DFT results

GaP (P63/mmc) by optB88-vdW → lowest optical-branch frequency at the BZ center (negative for an imaginary mode) -133.7 cm-1
Hf3 S5 Se1 (P3m1) by PBE+D3(BJ) → lowest optical-branch frequency at the BZ center (negative for an imaginary mode) 21.03 cm-1
In3Al2NP4 (R3m) by PET-OMat-S (machine-learned potential) → lowest optical-branch frequency at the BZ center (negative for an imaginary mode) 40.47 cm-1
Cd1 O4 Sn1 Zn1 (Pmma) by vdW-DF-cx → lowest optical-branch frequency at the BZ center (negative for an imaginary mode) -28.15 cm-1